With DFT-r2SCAN, we obtain for a neutral Co-on-Sn antisite (next to 2 Ag, 1 Au, 3 Co and 3 Sn) in Co2AuAgSn4 [P2/m] (32-atom cell) (remark: doubtful: the cells may be in different spin or electronic states, so their differences needn't come from the stated change) a density of states N(E) averaged over approximately E_F ± 0.4 eV of 0.580 states/eV per atom, a spin polarization around the Fermi energy of -7.06 % and a total magnetization of the cell of 4.077 μ_B.
Calculations on MoFe3Si2 [P4/mmm] with DFT (LDA) yield a density of states N(E) averaged over approximately E_F ± 0.4 eV of 0.653 states/eV per atom.
Calculations on the CaSc2Zn9(100) surface [C2/m] (4.3 Å film) with r²SCAN+D3(BJ) yield a work function of 3.91 eV.
Calculations on a neutral Se vacancy in MgIn2Se4 [Fd-3m] (28-atom cell) with DFT-r2SCAN yield an average nearest-neighbor outward relaxation at the defect site of -0.058 Å and a largest host-atom relaxation distance of 1.365 Å.
With TM, we obtain for the (110) surface of ZrRuSb [F-43m] (15.5 Å film) (remark: doubtful: it includes the strain energy of another functional's geometry) a γ_surf of 1.67 J m⁻².
With DFT-HSE06, we obtain for the MnCo4(101) surface [I4/m] (8.7 Å film) a density of states N(E) averaged over approximately E_F ± 0.2 eV of 0.163 states/eV per atom, a spin polarization around the Fermi energy of 42.16 % and a maximum site-projected spin moment of 3.927 μ_B.
Calculations on the CaLa2HfO6(010) surface [P2_1/c] (9.0 Å film) with BEEF-vdW yield an IP of 5.59 eV.
Calculations on TbPo [Fm-3m] with DFT-HSE06 yield a density of states N(E) averaged over approximately E_F ± 0.2 eV of 0.575 states/eV per atom, a spin polarization around the Fermi energy of 13.62 % and a maximum site-projected spin moment of 6.142 μ_B.
With PET-OMat-S (machine-learned potential), we obtain for Ga4Bi3SbS8 [R-3m] a G_H of 21.80 GPa, a Young's modulus (Voigt–Reuss–Hill average) of 57.22 GPa, a single-crystal elastic constant C11 of 89.54 GPa, a single-crystal elastic constant C12 of 36.28 GPa, a single-crystal elastic constant C13 of 40.84 GPa and a single-crystal elastic constant C33 of 55.20 GPa.
With DFT-PBEsol, we obtain for Cu6Zn [R-3] a volume of 11.6 Å^3/atom.
With DFT-HSE06, we obtain for Y substituting for Ca in CaSO4 [P6422] (1 in 6) a calculated largest energy gap near the Fermi level of 6.695 eV, a calculated E_gap (HOMO-LUMO) of 0.612 eV, a total magnetization of the cell of 1 μ_B and a maximum site-projected spin moment of 0.592 μ_B.
With PET-OMat-S (machine-learned potential), we obtain for the NiYb(010) surface [Pnma] (5.8 Å film) a γ_surf of 1.31 J m⁻².
With TASK, we obtain for nickel metaborate [C2/c] (remark: not the ground state) a maximum site-projected spin moment of 1.754 μ_B.
With DFT-PBEsol, we obtain for a Co atom occupying a Ni lattice site in Pd3Ni [I4/mmm] (1 in 8) a density of states N(E) averaged over approximately E_F ± 0.4 eV of 1.484 states/eV per atom, a spin polarization around the Fermi energy of -43.04 %, a total magnetization of the cell of 14.55 μ_B and a maximum site-projected spin moment of 2.155 μ_B.
With DFT-r2SCAN, we obtain for Rb2InBiBr4Cl2 [P1] a volume of 38.3 Å^3/atom.
Calculations on Al substituting for Mg (site 2 of 3) in Ba2Mg4GaSn3 [C222] (1 in 12) with DFT-PBEsol yield a density of states N(E) averaged over approximately E_F ± 0.4 eV of 0.311 states/eV per atom.
With AM05, we obtain for a neutral native Cs interstitial in Cs3Ag3P2 [R-3m] (32-atom cell, from the pure elements) (remark: doubtful: it includes the strain energy of another functional's geometry) an E_f of 2.26 eV.
Calculations on a neutral F vacancy (2-fold site) in CsMgTlF4 [I4mm] (35-atom cell) with MS2 yield a total magnetization of the cell of 1 μ_B and a maximum site-projected spin moment of 0.049 μ_B.
With DFT-r2SCAN, we obtain for an Ir atom occupying a Pt lattice site in TiWCoPt [Pmmm] (1 in 8) a ΔE_sub of 0.19 eV.
With DFT-r2SCAN, we obtain for Y substituting for Au in Au [Im-3m] (1 in 32) (remark: doubtful) a ΔE_sub of -2.76 eV.
With optPBE-vdW, we obtain for the (001) surface of YNi2Zn4 [P42/mnm] (4.0 Å film) a work function of 4.28 eV.
With r²SCAN+rVV10, we obtain for a neutral Rb vacancy in CsRbS2 [Imm2] (32-atom cell) (remark: doubtful: the moment doesn't fit the electron count, so bands are partly filled on this k-mesh) a calculated largest energy gap near the Fermi level of 1.969 eV and a calculated E_gap (HOMO-LUMO) of 0.000 eV.
Calculations on the BeAg2SnS4(100) surface [I-4] (14.1 Å film) with MS0 yield a conduction band minimum below the vacuum level of 3.75 eV.
Calculations on MgAg2SiS4 [I-42m] with HSEsol yield a calculated E_gap of 2.50 eV.